{"compound": "cyclo[C(CH3)N(CH3)SiHN(CH3)] adsorbed on Ni/Si-terminated NiSi(010) (axes b < a < c)", "method": "rev-vdW-DF2", "remark": "this method missed its lab check", "E_f (vs. CH4(g), NH3(g), SiH4(g), H2(g)) [eV]": 1.98}
{"compound": "an interstitial O2 molecule in amorphous Ga-Zn oxide (Ga:Zn = 1:2)", "system": "mean over sites beside voids, Fermi level at the conduction band minimum, against O2 gas", "method": "DD-PBE0", "remark": "a learned potential made the glass; not checked against measurements, and a related check on crystals missed; without dispersion", "energy required to form the defect in charge state 0 [eV]": 0.50, "energy required to form the defect in charge state -1 [eV]": -0.74, "energy required to form the defect in charge state -2 [eV]": -1.92}
{"compound": "near-interface interstitial O atom in the Al2O3-on-GaN(0001) stack", "system": "5.1 Å into the amorphous Al2O3 from interface 2, the N face, (000-1), of GaN against Al2O3, bonded to 2 Al + 1 O at charge 0, bonded to 3 Al at charge -2, Fermi level at the VBM of GaN, against O2 molecules", "method": "HISS", "remark": "one site in one model; not checked against measurements", "formation energy of the 0 charge state [eV]": 0.48, "formation energy of the -2 charge state [eV]": 3.64}
{"compound": "one H atom captured in an O vacancy in a-InSiZnO_x (In:Si:Zn = 3:1:2)", "system": "site-averaged, EF at the CBM, relative to ½O2 and ½H2", "method": "HSE06", "remark": "a learned potential made the glass; not checked against measurements; some of its traps are shallow in r2SCAN, and may ionise in a larger cell; at some sites another trap is over 1 eV lower", "energy required to form the defect in charge state -1 [eV]": 4.20}
{"compound": "HCO adsorbed at Ir(111) with 2.5 nm⁻² of pre-adsorbed Me-amd", "system": "1.61 nm² cell, Me-amd: N,N'-dimethylacetamidinate", "method": "optB88-vdW//rev-vdW-DF2", "remark": "the same calculation in rev-vdW-DF2 missed its lab check on clean surfaces", "formation energy E_f with respect to gaseous CH4, H2O and H2 [eV]": 1.07}
{"compound": "interstitial O near the interface of amorphous Al2O3 on amorphous InGa3Zn2O8", "system": "4.4 Å into the amorphous InGa3Zn2O8 from interface 1, bonded to 1 In + 2 O at charge +2, bonded to 1 Ga + 1 In + 1 Zn at charge -2, Fermi level at the VBM of amorphous InGa3Zn2O8, against O2 molecules", "method": "HSE06", "remark": "one site in one model; its depth differs with its charge; not checked against measurements", "formation energy of the +2 charge state [eV]": -1.40, "formation energy of the +1 charge state [eV]": -0.30}
{"compound": "O vacancy near the interface of amorphous Al2O3 on one-layer MoS2", "system": "a-Al2O3, distance to interface 1: 2.1 Å, site coordination: 3 Al, EF = E_VBM(ML MoS2), reference: O2 molecule", "method": "HISS", "remark": "one site in one model; not converged with the cell's size; not checked against measurements", "formation energy of the +1 charge state [eV]": 4.73, "formation energy of the 0 charge state [eV]": 6.64}
{"compound": "near-interfacial O_i defect in a heterostructure of a-Al2O3 on bixbyite In2O3(001)", "system": "2.7 Å into the amorphous Al2O3 from interface 2, bonded to 1 Al + 1 In + 1 O at charge +2, bonded to 3 Al at charge -2, Fermi level at the VBM of bixbyite In2O3, against O2 molecules", "method": "HISS", "remark": "one site in one model; its depth differs with its charge; not checked against measurements", "formation energy of the +1 charge state [eV]": -0.79}
{"compound": "RuF adsorbed on Ru/Si-terminated CsCl-type RuSi(110) precovered with 14.4 Ru per nm²", "system": "0.97 nm² cell", "method": "rev-vdW-DF2", "remark": "this method missed its lab check on clean surfaces; the surface itself rearranges; the program warned about an electronic state", "ΔEf (vs. Ru(s), HF(g), H2(g)) [eV]": -1.10, "coverage-induced change in adsorption energy from the clean surface (positive if weaker) [eV]": -1.98}
{"compound": "CH2C(O)CHC(CH)O/Rh(100)", "method": "optB88-vdW//rev-vdW-DF2", "remark": "the same calculation in rev-vdW-DF2 missed its lab check", "formation energy E_f with respect to gaseous CH4, H2O and H2 [eV]": 4.62}
{"compound": "H at an interstitial site in amorphous In-Ga-Zn oxide (In:Ga:Zn = 1:1:2 at. ratio)", "system": "mean over 8 sites with 1 Ga + 1 Zn around the site, Fermi level at the conduction band minimum, against ½H2", "method": "HSE06", "remark": "a learned potential made the glass; not checked against measurements", "formation energy of the defect with charge -1 (non-hydride configurations excluded at charge -1) [eV]": 1.08}
{"compound": "MoBr adsorbed on the Si-terminated Mo3Si(110) surface precovered with 14.8 Si atoms/nm²", "system": "A = 1.35 nm²", "method": "RPBE//rev-vdW-DF2", "remark": "the same calculation in rev-vdW-DF2 missed its lab check on clean surfaces; the surface itself rearranges; the layer has a lower arrangement that the search missed", "ΔEf (vs. Mo(s), HBr(g), H2(g)) [eV]": -1.15, "coverage-induced change in adsorption energy from the clean surface (positive if weaker) [eV]": -0.40}
{"compound": "extra oxygen atom in an interstitial position near the SiO2/SiC(11-20) boundary (4H polytype)", "system": "a-SiO2, 0.8 Å from interface 1, bonding 2 Si (charge 0) / 2 Si (charge -2), EF = Ev of 4H-SiC, vs. the O2 molecule", "method": "HISS", "remark": "one site in one model; the defect moves or rebonds away from this site; not checked against measurements", "formation energy of the 0 charge state [eV]": -1.24}
{"compound": "O-vacancy defect near the interface of an amorphous La2O3 film on amorphous SiO2", "system": "6.1 Å into a-La2O3 from interface 1, 4 La neighbors (EF = E_VBM of a-La2O3, μ set by O2 molecules)", "method": "HSE06", "remark": "one site in one model; includes a wider rearrangement of the stack; not converged with the cell's size; not checked against measurements", "formation energy of the +1 charge state [eV]": 2.12}
{"compound": "interstitial H near the interface of Al2O3 on Ge(001)", "system": "3.9 Å into the Ge from interface 1, the upper (001) face of Ge against Al2O3, bonded to 2 Ge at charge +1, bonded to 1 Ge at charge -1, Fermi level at the VBM of Ge, against H2 molecules", "method": "HISS", "remark": "one site in one model; not checked against measurements", "formation energy of the +1 charge state [eV]": 1.04, "formation energy of the 0 charge state [eV]": 1.63, "formation energy of the -1 charge state [eV]": 2.22}
{"compound": "Si vacancy close to the SiO2/strained Si0.75Ge0.25(110) interface (in-plane lattice constant of Si)", "system": "depth 0.8 Å in Si0.75Ge0.25 from interface 2, site bonded to 1 O and 3 Si, EF at VBM of Si0.75Ge0.25, relative to Si", "method": "HSE06", "remark": "one site in one model; includes a wider rearrangement of the stack; not converged with the cell's size; not checked against measurements", "formation energy of the 0 charge state [eV]": 2.29}
{"compound": "CH3N(CH3)CH2CH/CoSi2(110) with mixed Co/Si termination", "method": "optB88-vdW//rev-vdW-DF2", "remark": "the same calculation in rev-vdW-DF2 missed its lab check", "formation energy E_f with respect to gaseous CH4, NH3 and H2 [eV]": 2.57}
{"compound": "Ga-site vacancy close to the interface of SiO2 on the polar Al0.25Ga0.75N faces", "system": "5.8 Å into the Al0.25Ga0.75N from interface 1, the metal face, (0001), of Al0.25Ga0.75N against SiO2, at a site bonded to 4 N, Fermi level at the VBM of Al0.25Ga0.75N, against α-Ga", "method": "r2SCAN", "remark": "one site in one model; the defect moves or rebonds away from this site; includes a wider rearrangement of the stack; not converged with the cell's size; an unsure charge correction; not checked against measurements", "formation energy of the +3 charge state [eV]": 6.63}
{"compound": "interstitial H near the interface of Al2O3 on In-terminated InP(001)", "system": "0.7 Å into the amorphous Al2O3 from interface 2, the lower cation-terminated (001) face of InP against Al2O3, bonded to 1 O at charge +1, bonded to 1 In at charge -1, Fermi level at the VBM of InP, against H2 molecules", "method": "HISS", "remark": "one site in one model; the H stays a proton, with its electrons on the stack's own atoms; not checked against measurements", "formation energy of the 0 charge state [eV]": 0.97}
{"compound": "CH3O adsorbed on Al-terminated D023-ZrAl3(110)", "method": "optB88-vdW//rev-vdW-DF2", "remark": "the same calculation in rev-vdW-DF2 missed its lab check", "formation energy E_f with respect to gaseous CH4, H2O and H2 [eV]": -0.77}
{"compound": "Zn_Hf point defect close to the interface of amorphous HfO2 on amorphous InGaZn4O7", "system": "2.5 Å into amorphous HfO2 from interface 1, site bonded to 7 O, EF at the VBM of amorphous InGaZn4O7, vs hcp Zn and hcp Hf", "method": "HISS", "remark": "one site in one model; not converged with the cell's size; a hybrid's energy for a metal is a doubtful reference; not checked against measurements", "formation energy of the +2 charge state [eV]": 5.22}
{"compound": "CH2C(O)CHCO/Pt(111)", "method": "RPBE//rev-vdW-DF2", "remark": "the same calculation in rev-vdW-DF2 missed its lab check", "formation energy E_f with respect to gaseous CH4, H2O and H2 [eV]": 6.69}
{"compound": "atomic C adsorbed on Si-terminated NiSi2(111) precovered with 15.6 Si per nm²", "system": "A = 1.15 nm²", "method": "rev-vdW-DF2", "remark": "this method missed its lab check on clean surfaces; the surface itself rearranges; an adsorbed state may be short-lived", "reaction energy of formation from gaseous CH4 and gaseous H2 [eV]": 2.98, "coverage-induced change in adsorption energy from the clean surface (positive if weaker) [eV]": -0.20}
{"compound": "V_O near the orthorhombic Hf0.5Zr0.5O2(100)/amorphous SiO2 interface", "system": "0.7 Å into the orthorhombic Hf0.5Zr0.5O2 from interface 1, at a site bonded to 1 Hf + 1 Zr, Fermi level at the VBM of orthorhombic Hf0.5Zr0.5O2, against O2 molecules", "method": "r2SCAN", "remark": "one site in one model; a lower state of another sort isn't counted; not checked against measurements", "formation energy of the +2 charge state [eV]": -1.04}